* RhAs<sub>2</sub> (rhodium diarsenide) (P2<sub>1</sub>/c): MS2 (remark: doubtful: it includes the strain energy of another functional's geometry) formation energy -0.57 eV/atom
* PdNiGeSi (Pmn2<sub>1</sub>): r²SCAN volume 14.1 Å³/atom
* intermetallic RhPt<sub>2</sub>Ni<sub>2</sub>Al<sub>5</sub> (P4/mmm): GGA-PBEsol (remark: without LO-TO splitting) highest zone-center phonon 399 cm-1
* intermetallic La<sub>2</sub>Rh<sub>3</sub>Zn (R-3m): optPBE-vdW density of states within about 0.4 eV of the Fermi level 0.505 states/eV per atom